DFT results

r²SCAN+rVV10 run on ZrGaBa2Se5 in No. 36 finished: formation energy from the elements = -1.71 eV per atom
r²SCAN+U run on NpNa2Br6 in No. 136 finished: formation energy from the elements = -1.71 eV per atom
r²SCAN+U run on PtFeBa2O6 in No. 225 finished: formation energy from the elements = -2.00 eV per atom
DFT (r2SCAN) run on Pd12Sr2Si7 in No. 174 finished: formation energy from the elements = -0.73 eV per atom
DFT (r2SCAN) run on Li2Ba2Pb7(P4O13)2(P2O7)2 in P-1 finished: formation energy from the elements = -2.35 eV per atom
DFT (r2SCAN) run on MgScSi in No. 62 finished: formation energy from the elements = -0.51 eV per atom
DFT (r2SCAN) run on WNbTaTi in No. 35 finished: formation energy from the elements = 0.01 eV per atom
DFT (r2SCAN) run on Ni9Hf2Sc in No. 123 finished: formation energy from the elements = -0.45 eV per atom
DFT (r2SCAN) run on IrY8 in No. 189 finished: formation energy from the elements = -0.20 eV per atom
DFT (r2SCAN) run on Al7GaY12 in No. 140 finished: formation energy from the elements = -0.44 eV per atom
DFT (r2SCAN) run on Ni3Rh4 in Cm finished: formation energy from the elements = 0.03 eV per atom
DFT (r2SCAN) run on Ga12AgY3 in No. 123 finished: formation energy from the elements = -0.36 eV per atom
DFT (r2SCAN) run on InCuNiMn in No. 216 finished: formation energy from the elements = -0.12 eV per atom
DFT (r2SCAN) run on AuSrBaSi3 in No. 69 finished: formation energy from the elements = -0.66 eV per atom
DFT (r2SCAN) run on AlIrZr4 in No. 97 finished: formation energy from the elements = -0.52 eV per atom
DFT (r2SCAN) run on Ru2LiNa3O6 in No. 12 finished: formation energy from the elements = -1.59 eV per atom
DFT (r2SCAN) run on V in No. 223 finished: formation energy from the elements = 0.04 eV per atom
DFT (r2SCAN) run on Pr2MoO6 in I41/acd finished: formation energy from the elements = -3.10 eV per atom
DFT (r2SCAN) run on Yb2CdGe2 in P4/mbm finished: formation energy from the elements = -0.67 eV per atom
r²SCAN+rVV10 run on C15H12FN3O2 in P-1 finished: formation energy from the elements = -0.18 eV per atom
r²SCAN+rVV10 run on C4H14Br2N2O in No. 15 finished: formation energy from the elements = -0.41 eV per atom
DFT (r2SCAN) run on NaMg2Se2O7H in No. 62 finished: formation energy from the elements = -1.78 eV per atom
DFT (r2SCAN) run on Y4Ir3 in R-3m finished: formation energy from the elements = -0.86 eV per atom
DFT (r2SCAN) run on Ga3Pt4Sc2 in No. 12 finished: formation energy from the elements = -0.98 eV per atom